{"compound": "amorphous Al2O3 with 7.2 OH per nm²", "system": "reaction InCp → In* + C5H5* (InCp = (cyclopentadienyl)indium), 1.11 nm² cell, gas at 10 Pa", "method": "transition-state theory on HSE06-D3(BJ)//r2SCAN+rVV10", "remark": "r2SCAN+rVV10 missed its lab check on sticking probabilities; a higher saddle may lie on the way; one patch of a glass that a learned potential made; other bonds change too; the adsorbed molecule has a nearly broken bond; the slab has a lower form; with estimated vibrations", "log10 of the rate constant from the adsorbed state in s⁻¹ at 250 °C": 6.1}
{"compound": "added Cu atom in a-SrTiO3", "system": "EF = E_CBM − Eg/2", "method": "HSE06 on r2SCAN geometries", "remark": "not checked against measurements; a learned potential made the glass", "preferred charge state [e]": 1}
{"compound": "O_i point defect near the interface of a-SiO2 on a-InGaZnO4", "system": "2.9 Å into the amorphous InGaZnO4 from interface 2, bonded to 2 O + 1 Zn at charge +2, bonded to 1 In + 1 Si + 2 Zn at charge -2, Fermi level at the VBM of amorphous InGaZnO4, against O2 molecules", "method": "HISS", "remark": "one site in one model; not checked against measurements", "formation energy (q = +2) [eV]": -1.94, "formation energy (q = 0) [eV]": 0.77}
{"compound": "amorphous GaZnO_x (Ga/Zn = 1/1)", "system": "Zn atom (bonded to 4 O; 3.80 Å from the defect) at an O vacancy (charge 0; the missing O was bonded to 2 Ga and 2 Zn; nearest metals Zn at 1.7 Å, Ga at 1.8 Å, Ga at 1.8 Å, Zn at 2.6 Å and Zn at 3.1 Å)", "method": "r²SCAN", "remark": "such values missed their lab check; a learned potential made the glass", "⁶⁷Zn quadrupolar coupling constant C_Q [MHz]": -17.9, "EFG asymmetry parameter η": 0.39}
{"compound": "TiF4 on θ = 0.25 ML O (fcc hollows, 2×2) on Ir(111)", "system": "non-dissociative adsorption, θ = 0.98 nm⁻²", "method": "vdW-DF2", "remark": "not checked against measurements; partly dissociated, with a bond stretched by over 18%; a bond of the surface opens", "adsorption energy (negative if bound) [eV]": -0.29}
{"compound": "H-covered In0.5Ga0.5P(001)-2×2", "system": "band of the rock of PH2 bonded to P (one mode per cell) at the reacting site after the step PH3(g) + H* → PH2* + H2(g) (at a surface P atom; with one H on each dimer), cell area 1.3 nm²", "method": "GGA-PBEsol", "remark": "the product may have lower forms", "band position (harmonic approximation) [cm⁻¹]": 708}
{"compound": "low-density amorphous InGaZnO4 (5.24 g/cm³)", "system": "O atom (bonded to 2 In and 1 Zn; 3.50 Å from the defect) at an O vacancy holding two H (charge 0; as two H on metals; the missing O was bonded to 2 In and 2 Zn; nearest metals In at 1.9 Å, In at 2.2 Å, Zn at 2.3 Å, Zn at 2.3 Å and Ga at 3.4 Å)", "method": "LAK on r2SCAN geometries", "remark": "such values missed their lab check; a learned potential made the glass", "C_Q (e²qQ/h) of ¹⁷O [MHz]": 4.93}
{"compound": "bare Si(100), with buckled dimers (p(2×2))", "system": "Cl atom (bonded to Si, and to Si of the surface) of intact adsorbed SiMe2Cl2, coverage 0.85 per nm²", "method": "r2SCAN+rVV10", "remark": "at best metastable, as a reacted form is lower", "internuclear distance of the chlorine-silicon bond [Å]": 2.14, "adsorbate–surface Cl–Si bond length [Å]": 2.50, "height along the surface normal, measured from the adsorbate-free slab's topmost heavy atom [Å]": 1.6}